HSE06 on r2SCAN geometries gives CdTe (F-43m) with N on 6.25% of the Te sites (9.0×10²⁰ cm⁻³) (periodic array of neutral dopants, at the undoped r2SCAN+rVV10 lattice, no spin-orbit coupling) (remark: this method missed its lab check) a calculated bandgap shift upon doping, measured between the host-like band edges of -0.355 eV.

TASK on r2SCAN geometries predicts that P-4m2 GaAlAs2 with 6.8×10²⁰ Zn atoms/cm³ occupying 6.25% of the Ga positions (ordered alloy, periodic array of neutral dopants, at the undoped r2SCAN lattice, no spin-orbit coupling) (remark: the same calculation in HSE06 missed its lab check) has a calculated bandgap shift upon doping, measured between the host-like band edges of -0.017 eV.

HSE06 on r2SCAN geometries gives P63mc InN containing 2.0×10²¹ cm⁻³ of Te_N substitutional defects (6.25% of N sites) (periodic array of neutral dopants, at the undoped r2SCAN lattice, no spin-orbit coupling) (remark: this method missed its lab check) a calculated bandgap shift upon doping, measured between the host-like band edges of -0.421 eV.

TASK on r2SCAN+rVV10 geometries predicts that Cl-doped 2H-WSe2 (P63/mmc) with 2.08% of Se sites substituted (6.7×10²⁰ cm⁻³) (bulk layered crystal, periodic array of neutral dopants, at the undoped r2SCAN+rVV10 lattice, no spin-orbit coupling) (remark: the same calculation in HSE06 missed its lab check) has a calculated bandgap shift upon doping, measured between the host-like band edges of -0.027 eV.

HSE06 on r2SCAN+rVV10 geometries gives As-doped 2H-MoS2 (P63/mmc) with 1.56% of S sites substituted (5.8×10²⁰ cm⁻³) (bulk layered crystal, periodic array of neutral dopants, at the undoped r2SCAN+rVV10 lattice, no spin-orbit coupling) (remark: this method missed its lab check) a calculated bandgap shift upon doping, measured between the host-like band edges of -0.102 eV.

DFT-r2SCAN predicts that S-doped GaSb (F-43m, 5.5×10²⁰ cm⁻³, 3.12% of Sb sites substituted) (periodic array of neutral dopants, at the undoped r2SCAN+rVV10 lattice, no spin-orbit coupling) (remark: the same calculation in HSE06 missed its lab check) has a calculated bandgap shift upon doping, measured between the host-like band edges of -0.088 eV.

TASK on r2SCAN geometries gives Ge_Ga-substituted α-Ga2O3 (R-3c) at an Ge fraction of 1.56% on the Ga site, 6.5×10²⁰ cm⁻³ (periodic array of neutral dopants, at the undoped r2SCAN lattice, no spin-orbit coupling) (remark: the same calculation in HSE06 missed its lab check) a calculated bandgap shift upon doping, measured between the host-like band edges of -0.071 eV.

HSE06 on r2SCAN geometries gives bulk BAs (F-43m) in which Be substitutes for 3.12% of the B (N_Be = 1.1×10²¹ cm⁻³) (periodic array of neutral dopants, at the undoped r2SCAN lattice, no spin-orbit coupling) (remark: this method missed its lab check) a calculated bandgap shift upon doping, measured between the host-like band edges of -0.088 eV.

TASK on r2SCAN geometries gives Cl-doped α-Ga2O3 (R-3c) with 4.17% of the O sites substituted (2.6×10²¹ cm⁻³) (periodic array of neutral dopants, at the undoped r2SCAN lattice, no spin-orbit coupling) (remark: the same calculation in HSE06 missed its lab check) a calculated bandgap shift upon doping, measured between the host-like band edges of 0.001 eV.

LAK on r2SCAN geometries gives bulk InAs (F-43m) in which Ca substitutes for 6.25% of the In (N_Ca = 1.1×10²¹ cm⁻³) (periodic array of neutral dopants, at the undoped r2SCAN+rVV10 lattice, no spin-orbit coupling) (remark: the same calculation in HSE06 missed its lab check) a calculated bandgap shift upon doping, measured between the host-like band edges of 0.214 eV.

r2SCAN on r2SCAN+rVV10 geometries gives Re-doped 2H-WSe2 (P63/mmc) with 2% of W sites substituted (3.2×10²⁰ cm⁻³) (bulk layered crystal, periodic array of neutral dopants, at the undoped r2SCAN+rVV10 lattice, site symmetry mm2, no spin-orbit coupling) (remark: not checked against measurements; another form is close in energy, and other methods may prefer it; other states lie between the host-like edges) a calculated bandgap shift upon doping, measured between the host-like band edges of 0.012 eV.

LAK on r2SCAN geometries gives P-4m2 Si3Ge with 3.8×10²⁰ Bi atoms/cm³ occupying 3.12% of the Ge positions (ordered alloy, periodic array of neutral dopants, at the undoped r2SCAN lattice, no spin-orbit coupling) (remark: the same calculation in HSE06 missed its lab check) a calculated bandgap shift upon doping, measured between the host-like band edges of -0.137 eV.

TASK on r2SCAN geometries gives MgZnO2 (Pmc21) with 6.25% of the Mg sites occupied by Al (1.3×10²¹ cm⁻³) (ordered alloy, periodic array of neutral dopants, at the undoped r2SCAN lattice, no spin-orbit coupling) (remark: the same calculation in HSE06 missed its lab check) a calculated bandgap shift upon doping, measured between the host-like band edges of -0.123 eV.

DFT-r2SCAN gives AlN (P63mc) with O on 1.39% of the N sites (6.7×10²⁰ cm⁻³) (periodic array of neutral dopants, at the undoped r2SCAN lattice, no spin-orbit coupling) (remark: the same calculation in HSE06 missed its lab check) a calculated bandgap shift upon doping, measured between the host-like band edges of -0.142 eV.

LAK on r2SCAN geometries predicts that bulk AlAs (F-43m) in which Si substitutes for 6.25% of the Al (N_Si = 1.4×10²¹ cm⁻³) (periodic array of neutral dopants, at the undoped r2SCAN lattice, no spin-orbit coupling) (remark: the same calculation in HSE06 missed its lab check) has a calculated bandgap shift upon doping, measured between the host-like band edges of -0.036 eV.

r2SCAN on r2SCAN+rVV10 geometries gives Br-doped 2H-MoTe2 (P63/mmc) with 2.08% of Te sites substituted (5.4×10²⁰ cm⁻³) (bulk layered crystal, periodic array of neutral dopants, at the undoped r2SCAN+rVV10 lattice, site symmetry m, no spin-orbit coupling) (remark: not checked against measurements; another form is close in energy, and other methods may prefer it; other states lie between the host-like edges) a calculated bandgap shift upon doping, measured between the host-like band edges of 0.001 eV.

HSE06 on r2SCAN geometries gives cubic BN (F-43m) containing 1.3×10²¹ cm⁻³ substitutional C on N sites (1.56% site fraction) (periodic array of neutral dopants, at the undoped r2SCAN lattice, site symmetry 3m, no spin-orbit coupling) (remark: not checked against measurements; another form is close in energy, and other methods may prefer it; other states lie between the host-like edges) a calculated bandgap shift upon doping, measured between the host-like band edges of -0.042 eV and a calculated HOMO–LUMO gap of the doped supercell over the sampled k-points of 0.858 eV.

HSE06 on r2SCAN+rVV10 geometries predicts that 2H-WSe2:S (P63/mmc, 6.25% Se-site substitution, [S] = 2.0×10²¹ cm⁻³) (bulk layered crystal, periodic array of neutral dopants, at the undoped r2SCAN+rVV10 lattice, no spin-orbit coupling) (remark: this method missed its lab check) has a calculated bandgap shift upon doping, measured between the host-like band edges of 0.005 eV.

TASK on r2SCAN geometries predicts that Ga-substituted Zn2SnO4 (P4122) (3.12% Zn-site substitution, [Ga] = 7.7×10²⁰ cm⁻³) (periodic array of neutral dopants, site beside 6 O, at the undoped r2SCAN lattice, site symmetry 2, no spin-orbit coupling) (remark: the same calculation in HSE06 missed its lab check; another form is close in energy, and other methods may prefer it) has a calculated bandgap shift upon doping, measured between the host-like band edges of -0.070 eV.

LAK on r2SCAN geometries predicts that ZnO in the P63mc structure containing 5.9×10²⁰ strontium impurities per cubic centimeter on 1.39% of the zinc lattice positions (periodic array of neutral dopants, at the undoped r2SCAN lattice, no spin-orbit coupling) (remark: the same calculation in HSE06 missed its lab check) has a calculated bandgap shift upon doping, measured between the host-like band edges of 0.040 eV.

LAK on r2SCAN geometries predicts that GaN (P63mc) with B on 2.78% of the Ga sites (1.2×10²¹ cm⁻³) (periodic array of neutral dopants, at the undoped r2SCAN lattice, no spin-orbit coupling) (remark: the same calculation in HSE06 missed its lab check) has a calculated bandgap shift upon doping, measured between the host-like band edges of -0.066 eV.

TASK on r2SCAN geometries gives N-doped InSb (F-43m, 2.3×10²⁰ cm⁻³, 1.56% of Sb sites substituted) (periodic array of neutral dopants, at the undoped r2SCAN+rVV10 lattice, no spin-orbit coupling) (remark: the same calculation in HSE06 missed its lab check) a calculated bandgap shift upon doping, measured between the host-like band edges of -0.403 eV.

LAK on r2SCAN geometries gives P63mc InN containing 2.0×10²¹ cm⁻³ of O_N substitutional defects (6.25% of N sites) (periodic array of neutral dopants, at the undoped r2SCAN lattice, no spin-orbit coupling) (remark: the same calculation in HSE06 missed its lab check) a calculated bandgap shift upon doping, measured between the host-like band edges of -0.189 eV.

DFT-r2SCAN predicts that GaN (P63mc) with Sn on 6.25% of the N sites (2.7×10²¹ cm⁻³) (periodic array of neutral dopants, at the undoped r2SCAN lattice, no spin-orbit coupling) (remark: not checked against measurements) has a calculated bandgap shift upon doping, measured between the host-like band edges of 0.073 eV.

DFT-r2SCAN predicts that Cl-doped α-Ga2O3 (R-3c) with 2.08% of the O sites substituted (1.3×10²¹ cm⁻³) (periodic array of neutral dopants, at the undoped r2SCAN lattice, no spin-orbit coupling) (remark: the same calculation in HSE06 missed its lab check) has a calculated bandgap shift upon doping, measured between the host-like band edges of 0.029 eV.

TASK on r2SCAN geometries predicts that SnO2:I (P42/mnm, 2.08% of the O sublattice, [I] = 1.1×10²¹ cm⁻³) (periodic array of neutral dopants, at the undoped r2SCAN lattice, site symmetry m, no spin-orbit coupling) (remark: the same calculation in HSE06 missed its lab check; another form is close in energy, and other methods may prefer it) has a calculated bandgap shift upon doping, measured between the host-like band edges of 0.123 eV.

HSE06 on r2SCAN+rVV10 geometries predicts that 2H-MoTe2:O (P63/mmc, 6.25% Te-site substitution, [O] = 1.6×10²¹ cm⁻³) (bulk layered crystal, periodic array of neutral dopants, at the undoped r2SCAN+rVV10 lattice, no spin-orbit coupling) (remark: this method missed its lab check; other states lie between the host-like edges) has a calculated bandgap shift upon doping, measured between the host-like band edges of -0.193 eV.

LAK on r2SCAN geometries predicts that InGaZnO4 in the R3m structure with 2.78% Br occupancy of the O positions (dopant density 1.4×10²¹ cm⁻³) (crystal with Ga and Zn in separate layers, periodic array of neutral dopants, site beside 1 Ga and 3 Zn, at the undoped r2SCAN lattice, site symmetry m, no spin-orbit coupling) (remark: the same calculation in HSE06 missed its lab check) has a calculated bandgap shift upon doping, measured between the host-like band edges of 0.179 eV.

DFT-r2SCAN gives InSb (F-43m) with Si on 1.56% of the Sb sites (2.3×10²⁰ cm⁻³) (periodic array of neutral dopants, at the undoped r2SCAN+rVV10 lattice, no spin-orbit coupling) (remark: the same calculation in HSE06 missed its lab check) a calculated bandgap shift upon doping, measured between the host-like band edges of -0.002 eV.

TASK on r2SCAN geometries predicts that bulk GaAs (F-43m) in which Sn substitutes for 6.25% of the As (N_Sn = 1.4×10²¹ cm⁻³) (periodic array of neutral dopants, at the undoped r2SCAN lattice, no spin-orbit coupling) (remark: the same calculation in HSE06 missed its lab check) has a calculated bandgap shift upon doping, measured between the host-like band edges of -0.219 eV.

TASK on r2SCAN geometries gives P-4m2 Si3Ge with 1.9×10²⁰ N atoms/cm³ occupying 1.56% of the Ge positions (ordered alloy, periodic array of neutral dopants, at the undoped r2SCAN lattice, site symmetry m, no spin-orbit coupling) (remark: not checked against measurements; another form is close in energy, and other methods may prefer it; other states lie between the host-like edges) a calculated bandgap shift upon doping, measured between the host-like band edges of -0.002 eV.

LAK on r2SCAN geometries gives GaAs (F-43m) with F on 6.25% of the As sites (1.4×10²¹ cm⁻³) (periodic array of neutral dopants, at the undoped r2SCAN lattice, site symmetry mm2, no spin-orbit coupling) (remark: not checked against measurements; the host is distorted throughout the cell; other states lie between the host-like edges) a calculated bandgap shift upon doping, measured between the host-like band edges of 0.236 eV.